First-principles data

monoclinic NbMoO5Br (Cm, no. 8)
functional: r²SCAN, static, by perturbation theory
static Kurtz–Perry effective NLO coefficient dKP: 20.09 pm/V
max. static d_eff (all polarizations parallel): 31.00 pm/V

tetragonal BeSb2 (I4_1/amd, no. 141)
functional: r²SCAN+rVV10
density: 5.42 g/cm³
cohesive energy Ec: 3.15 eV/atom
DOS(EF): 0.028 per eV per atom

Zr2TiPt (P42/mmc)
functional: r²SCAN
V/N: 18.8 Å³ per atom

cubic CsPd2H (Fd-3m, no. 227)
functional: r²SCAN
density: 7.67 g/cm³
formation energy ΔEcp relative to the most competing phases: 26 meV/atom
cohesive energy Ec: 3.00 eV/atom

cubic Ca3Rh4Ge4 (I-43m, no. 217)
functional: DFT-LDA
magnetization M: 0.00 Bohr magnetons per atom

trigonal Cs2ZrAsF3 (P3m1, no. 156)
functional: r²SCAN
theoretical minimum vertical gap between the valence and conduction bands: 1.66 eV

SnClF (Pnma)
functional: r²SCAN+rVV10
ΔHf: -1.86 eV/atom

rhombohedral KBeCl3 (R3m, no. 160)
functional: PET-MAD, harmonic (on a structure that the potential relaxed and DFT didn't)
lowest zone-center optical phonon frequency (MLIP, imaginary shown as negative): 26 1/cm
MLIP highest zone-center phonon frequency without the non-analytical correction: 715 1/cm
lowest cell-doubling zone-boundary phonon frequency (MLIP, imaginary modes shown as negative): -54 1/cm
wavenumber of the largest imaginary mode from a machine-learned force field (written as negative, 0 if absent): -54 1/cm
maximum phonon frequency (machine-learning potential): 762 1/cm